Computed values

Calculations on an N atom (bonded to 2 C and Hf, and to Hf of the surface) of intact adsorbed HfCp(NMe2)3 on surface-hydroxylated m-HfO$_2$($\bar{1}$11) (2.3 OH_t and 2.3 OH_br per nm²) (adsorption density 0.76 nm⁻²) with HSE06 ΔSCF on r2SCAN+rVV10 geometries (remark: not checked against measurements) yield a N 1s CLS referenced to N bonded to 2 C and Hf in free CpHf(NMe2)3, average of 3 like atoms of 0.75 eV.

With HSE06 ΔSCF on r2SCAN+rVV10 geometries, we obtain for a C atom (bonded to 3 H and N; one of 6 alike) of intact adsorbed Ga(NMe2)3 on hydroxylated α-Al$_2$O$_3$(0001) slab carrying 15.3 bridging OH groups per square nanometer of surface (adsorption density 0.73 nm⁻²) (remark: not checked against measurements) a core-level C 1s binding-energy shift (relative to C bonded to 3 H and N in gaseous Ga(NMe2)3) of -1.27 eV.

With binary-encounter-Bethe (BEB) theory on G0W0 levels//ωB97X-D3(BJ), we obtain for gaseous Nb(OEt)4 (name: tetraethoxoniobium) (remark: not checked against measurements) a Maxwellian-averaged ionization rate coefficient at an electron temperature of 2 eV of 1.3e-15 m³/s, a Maxwellian-averaged ionization rate coefficient at an electron temperature of 3 eV of 8.1e-15 m³/s, a Maxwellian-averaged ionization rate coefficient at an electron temperature of 5 eV of 4.8e-14 m³/s and a Maxwellian-averaged ionization rate coefficient at an electron temperature of 10 eV of 2.5e-13 m³/s.

With DFT-LDA, we obtain for Hf$_{0.5}$Zr$_{0.5}$O$_2$ in the tetragonal P42/nmc phase with S at an anion-site fraction of 6.25% (σ = 0, single SQS configuration, Hf$_{16}$Zr$_{16}$O$_{60}$S$_4$) (remark: the same calculation in r2SCAN+rVV10 missed its lab check; the tetragonal cell is distorted, and is tetragonal only on average) an energy relative to the polar orthorhombic Pca2_1 phase of 49.6 meV per formula unit.

Calculations on a C atom (in C4H12NO3Si; bonded to 3 H and Si) of the adsorbed product of the step O-SiMe2(NMe2)* + O3 → O-SiMe(NMe2)(OOOMe)* (earlier: SiMe2(NMe2)2 binds at O-H and loses NMe2 as HNMe2) on (101)-oriented α-cristobalite SiO$_2$ with a single-silanol surface concentration of 4.9 × 10¹⁴ cm⁻² (adsorption density 0.61 nm⁻²) with r2SCAN+rVV10 (remark: the product may have lower forms) yield a bonded C–H distance of 1.09 angstrom, a bonded C–Si distance of 1.84 angstrom and a height relative to the topmost heavy atom of the surface before adsorption of 1.7 angstrom.

With r2SCAN+rVV10//rev-vdW-DF2, we obtain for the reaction AlH3(N(CH3)3)* → AlH2(N(CH3)3)* + H* on Ir(111) precovered with 3.1 acac per nm² (1.61 nm² cell, acac: acetylacetonate) (remark: the same calculation in rev-vdW-DF2 missed its lab check on clean surfaces' barriers; the layer has a lower arrangement that the search missed; the layer rearranges into a higher form than its reference, and a lower one may exist; the search may have missed a lower arrangement of the layer; the clean surface's cell may differ in width) a ΔΔE_TS (covered − clean, each vs. gas phase) of 1.33 eV.

With LAK on r2SCAN geometries, we obtain for an O atom (bonded to 3 In and 1 Zn; 2.94 Å from the defect) at an O vacancy (charge 0; the missing O was bonded to 5 Zn; nearest metals Zn at 1.7 Å, Zn at 1.8 Å, Zn at 2.0 Å, Zn at 2.1 Å and Zn at 2.5 Å) in amorphous In-Zn oxide (In:Zn = 1:2) (remark: such values missed their lab check; a learned potential made the glass; it may ionize in a larger cell) a ¹⁷O quadrupolar coupling constant C_Q of 2.39 MHz.

With transition-state theory with Eckart tunneling on PW6B95-D3(BJ)//ωB97X-D3(BJ), we obtain for the gas-phase addition MoOCl4 + SiH3N(CH3)2 → Mo(N(CH3)2)(SiH3O)Cl4 (remark: not checked against measurements; may be far slower at low pressure) a log₁₀ of the rate coefficient in cm³ molecule⁻¹ s⁻¹ at 100 °C in the high-pressure limit of -25.0, a log₁₀ of the rate coefficient in cm³ molecule⁻¹ s⁻¹ at 200 °C in the high-pressure limit of -23.2, a log₁₀ of the rate coefficient in cm³ molecule⁻¹ s⁻¹ at 300 °C in the high-pressure limit of -21.9 and a log₁₀ of the rate coefficient in cm³ molecule⁻¹ s⁻¹ at 400 °C in the high-pressure limit of -21.0.

Calculations on a tungsten atom occupying a carbon lattice site in 4H-SiC (P6$_3$mc) (4H phase, 1×10²⁰ cm⁻³ of off-center W_C(h) in the +2 charge state, akin to a vacancy-interstitial complex, 300 K, BTE-RTA without electron-phonon scattering) with HSE06 (partly with r2SCAN force constants) + T-matrix and Boltzmann transport (remark: the same calculation in r2SCAN missed its lab check on dopants that give free carriers; the defect's scattering is probably a little low; from a small supercell, whose images affect the defect strongly) yield a phonon frequency at 50% cumulative lattice thermal conductivity of 2.1 THz and a cutoff phonon mean free path for 50% accumulation of κ$_{lat}$ of 530 nm.

With GGA-PBEsol, we obtain for layered hexagonal AlN alloyed with B and Lu (4.17% and 4.17% of the cation sublattice, respectively), flat layers imposed (σ = 0, single SQS configuration, Al$_{44}$B$_2$Lu$_2$N$_{48}$) (remark: not checked against measurements) an E − E$_{wz}$ of 218.7 meV per formula unit.

Calculations on Zr randomly substituted for Si in orthorhombic ZrSi$_2$ (Cmcm) (11.8 defects per 100 lattice sites, i.e. 18% of the Si sublattice, static lattice, directionally averaged) with r2SCAN + Kubo-Greenwood on PBEsol geometries (remark: the lattice partly rebuilt itself on relaxing; a cell changed shape, which a film might not allow) yield an electrical resistivity in the T → 0 limit of 204 uOhm cm and a residual electrical resistivity normalized by defect concentration of 17 μΩ cm per % of sites.

With r²SCAN, we obtain for P-site Bi at the 90° In-core Shockley partial in cubic InP (F$\bar{4}$3m) (Burgers vector 1/6⟨112⟩, line along ⟨110⟩, glide plane (111), core structure: glide set, with the double-period reconstruction, one defect per 16.7 Å of line) (remark: this method missed its lab check in Si; the core shifts or is rebuilt, so it depends on the defects' spacing; includes the potential of a charged line, which depends on the cell) a defect–dislocation binding energy (>0 attractive), Fermi level 64% up the band gap, core charge +2, bulk charge 0 of 0.87 eV.

With rev-vdW-DF2, we obtain for the reaction Al(CH3CH(CH2)CH3)(hfac)* → Al(hfac)* + CH3CH(CH2)CH3* on Al/Cu-terminated θ-CuAl2(101) (hfac: hexafluoroacetylacetonate) (remark: this method missed its lab check) a reaction barrier measured from the adsorbed reactant of 0.87 eV.

With GGA-PBEsol, we obtain for an individual antimony atom on otherwise adsorbate-free silicon (100) with rows of buckled dimers forming a p(2×2) structure (remark: the same calculation in r2SCAN+rVV10 missed its lab check on barriers; the search for paths was incomplete; the adatom is metastable, as it's lower once it enters or rearranges the surface) a lowest-barrier direction's hop activation energy of 0.492 eV.

Calculations on gaseous Fe(CO)3(PF3) (name: tricarbonyl(trifluorophosphine)iron) with B2GP-PLYP-D3(BJ)//ωB97X-D3(BJ) (remark: not checked against measurements; spin-contaminated) yield an anion VDE of 2.91 eV.

With ωB97M-V/C-PCM//B3LYP-D4, we obtain for the Ga-O bond-breaking reaction in wet etching of Ga silicate by aqueous HF (cluster model Ga(OH)$_2$(H$_2$O)-OSi(OH)$_3$) (1 M etchant, 3 more waters treated explicitly, bond from the metal to the incoming group forms first) (remark: this method missed its lab check; includes the metal's uptake of water; the metal may hold too few waters; forms with a further bridge, which can be much lower, were left out) a reactant-complex free energy at 25 °C, referenced to the free reactants of -10.0 kJ mol⁻¹, a Gibbs free energy of the first transition state (Ga-F bond formation) relative to the separated reactants at 25 °C of 18.1 kJ mol⁻¹, a relative free energy ΔG of IM1 at 25 °C (bond still intact, new ligand other than water at the metal centre, separated reactants taken as zero) of -32.7 kJ mol⁻¹, a ΔG of TS2 vs. separated reactants (H transfer, 25 °C) of 5.4 kJ mol⁻¹, a relative free energy of the bond-intact second intermediate bearing a new non-aqua ligand on the metal (25 °C, sum of isolated reactants set to zero) of -20.0 kJ mol⁻¹ and a ΔG‡ for Ga-O bond cleavage via TS3 measured from the separated reactants at 25 °C of -5.1 kJ mol⁻¹.